r2SCAN+rVV10 with HSE06 band edges gives O on S's site in stibnite Sb2S3 (Pnma) (on the 4c site with 3 Sb neighbours at a mean 2.63 Å) (remark: a lower state may be missing; a charge may not be stable; a further charge may be stable) a highest stable charge q of 0.00 e and a lowest stable net charge of -2 e.
DFT-HSE06 gives a Br_S center in zinc-blende ZnS (F-43m) (remark: this method missed its lab check) a highest stable charge q of 1 e and a lowest stable net charge of 0.00 e.
DD-RSH-CAM gives an Ag_Al center in YAG (YAG) (Ia-3d) (on the 16a site with 6 O neighbours at a mean 1.92 Å) a highest stable charge q of 2 e and a lowest stable net charge of -2 e.
r2SCAN with HSE06 band edges gives a Mo_Si center in zircon (ZrSiO4) a highest stable charge q of 2 e.